DFT results

Pb$_{2}$SrTeO$_{6}$ [Fm$\bar{3}$m]
functional: PBE
density: 7.597 g/cm³
mean distance to the nearest neighbour: 2.202 Å
lattice constant a: 8.592 Å
mean distance from the Sr site to its 6 nearest neighbours: 2.357 Å

ordered Zr$_{2}$In$_{0.5}$Al$_{0.5}$C [P$\bar{6}$m2]
functional: PBE
density: 6.125 g/cm³
mean distance to the nearest neighbour: 2.506 Å
lattice constant a: 3.344 Å
lattice constant c: 14.86 Å
mean distance from the In site to its 12 nearest neighbours: 3.272 Å

MnBO$_{3}$ [R$\bar{3}$c]
functional: PBEsol
density: 4.265 g/cm³
mean distance to the nearest neighbour: 1.512 Å
lattice constant a: 4.609 Å
lattice constant c: 14.45 Å
mean distance from the Mn site to its 6 nearest neighbours: 2.016 Å

MnZn$_{2}$Ge$_{2}$ [Imm2]
functional: PBEsol
density: 6.593 g/cm³
mean distance to the nearest neighbour: 2.464 Å
lattice constant a: 4.141 Å
lattice constant b: 5.600 Å
lattice constant c: 7.190 Å
mean distance from the Mn site to its 12 nearest neighbours: 2.782 Å